Formula  Space group  Functional  States at the Fermi level [per eV per atom]
AgSe2  C2/m  r²SCAN+rVV10  0.17
La$_6$Rh$_3$P  P2$_1$/m  r²SCAN  0.57
Na2AgCuCl5  Cmc21  r²SCAN+U  0.38
Zr$_2$WRu$_5$B$_2$  P4/mbm  r²SCAN  0.22
CuTaVS$_4$  Imma  r²SCAN  0.33
Cs$_3$SrCr$_2$Br$_9$  P-3m1  r²SCAN+U+rVV10  0.076
HfZrB$_4$  Pmmm  r²SCAN  0.092
BaCu$_2$Au$_9$  I4$_1$/amd  r²SCAN  0.28
Pd$_6$CuAl$_2$  P4$_2$/mnm  r²SCAN  0.38
Ca$_3$Ag$_4$Al$_4$  I-43m  r²SCAN  0.63
Ba$_2$Pt$_4$SnBi$_3$  P-4m2  r²SCAN+rVV10  0.55
TiWP$_2$  Imm2  r²SCAN  0.083
Ag$_3$GeTe$_4$  I-42m  r²SCAN+rVV10  0.59
MgNbNi$_4$  F-43m  r²SCAN  0.81
WMn$_2$Ni$_9$  P4/mmm  r²SCAN  0.55
MgFeIrO$_6$  P-31c  r²SCAN+U  0.28
Sr$_2$Ag$_3$Al$_4$Sn  P-4m2  r²SCAN  0.38
Mg$_{16}$CoAl$_{12}$  Cm  r²SCAN  0.35
CuAg$_6$Au$_{12}$  R-3  r²SCAN  0.28
FeRhIr4  Pmmm  r²SCAN  0.90
Y$_3$IrPtAl$_2$Sn$_2$  Amm2  r²SCAN  0.39
Ce$_4$CNH$_2$  P2/m  r²SCAN  0.98
Cs3Ce3SnSe8  R-3m  r²SCAN+rVV10  0.91
CaZn$_{11}$Ge  C2/m  r²SCAN  0.24
Mo$_{12}$PtSi$_3$  Pmmm  r²SCAN  0.45
Y$_2$Zn$_2$Al$_3$  Cmcm  r²SCAN  0.32
LaRhAl4Ge2  P4/mmm  r²SCAN  0.28
Mg$_2$Pt$_3$Al$_2$  R-3m  r²SCAN  0.20
Rb3Pu2HfS6  C2/m  r²SCAN+rVV10  0.51
BaCo$_2$Al$_5$  Immm  r²SCAN  0.48
Ca$_2$MnPd$_4$As$_3$  P-4m2  r²SCAN  0.50
VCrPt$_2$  P4/mmm  r²SCAN  0.70